Computed values

PBE run on GaAlNAs [Pmm2] finished: electronic DOS g(EF) = 0.175 states/eV per atom, average Fermi velocity = 4.127 10⁵ m/s
rVV10 run on TlInAsBr [Fmmm], +2% biaxial strain in the (100) plane, other dimensions held finished: electronic DOS g(EF) = 0.189 states/eV per atom
LDA run on Fe [Fm-3m] (remark: doubtful) finished: electronic DOS g(EF) = 1.564 states/eV per atom, average Fermi velocity = 3.908 10⁵ m/s
PBE run on PtNiSi [P63/mmc], at 2.5 GPa finished: electronic DOS g(EF) = 0.626 states/eV per atom
LDA run on TlBPAs [R3m] finished: electronic DOS g(EF) = 0.169 states/eV per atom, average Fermi velocity = 5.905 10⁵ m/s
PBE run on TiWSi4 [F222] finished: electronic DOS g(EF) = 0.323 states/eV per atom
LDA run on FeCoNi [I4mm], at 16 GPa finished: electronic DOS g(EF) = 1.195 states/eV per atom, average Fermi velocity = 2.706 10⁵ m/s, spin polarization P close to the Fermi level = -60.76 %, largest local spin magnetic moment μ_spin = 2.300 μ_B
PBE run on layered LiNiO2 [R-3m], on the lattice of LiMoO2 finished: electronic DOS g(EF) = 0.490 states/eV per atom, average Fermi velocity = 2.111 10⁵ m/s, spin polarization P close to the Fermi level = 100 %, largest local spin magnetic moment μ_spin = 0.815 μ_B